With B3LYP-D3(BJ), we obtain for HF with trifluoroacetic acid, 210 °C, 10000 Pa (remark: the pressure is the additive's, beside 1,000 Pa of HF) a helper's saddle energy on oxide of 0.26 eV.